Calculations on triclinic Zr<sub>3</sub>V<sub>4</sub>Fe<sub>2</sub> (P-1, No. 2) with r2SCAN meta-GGA (remark: metallic, and in good metals electrons carry most of the heat) yield a bulk over shear modulus of 2.57, a longitudinal sound speed of 5.18 km/s, a transverse sound speed of 2.62 km/s, a mean sound speed of 2.94 km/s, a Debye temperature of 347 K and a minimum lattice thermal conductivity of 0.91 W/(m K).
Calculations on tetragonal La<sub>5</sub>GeTe<sub>4</sub> (I4/m, No. 87) with r2SCAN+rVV10 (remark: metallic, and in good metals electrons carry most of the heat) yield a bulk over shear modulus of 1.92, a longitudinal sound speed of 3.98 km/s, a transverse sound speed of 2.20 km/s, a mean sound speed of 2.46 km/s, a Debye temperature of 227 K and a minimum lattice thermal conductivity of 0.45 W/(m K).
Calculations on rhombohedral Mg<sub>4</sub>PdAg<sub>2</sub>In (R-3m, No. 166) with r2SCAN meta-GGA (remark: metallic, and in good metals electrons carry most of the heat) yield a bulk over shear modulus of 2.51, a longitudinal sound speed of 4.19 km/s, a transverse sound speed of 2.14 km/s, a mean sound speed of 2.40 km/s, a Debye temperature of 270 K and a minimum lattice thermal conductivity of 0.68 W/(m K).
With r2SCAN meta-GGA, we obtain for monoclinic Al<sub>2</sub>GeO<sub>4</sub>(OH)<sub>2</sub> (C2/c, No. 15) a bulk over shear modulus of 1.62, a longitudinal sound speed of 7.86 km/s, a transverse sound speed of 4.57 km/s, a mean sound speed of 5.07 km/s, a Debye temperature of 729 K and a minimum lattice thermal conductivity of 2.2 W/(m K).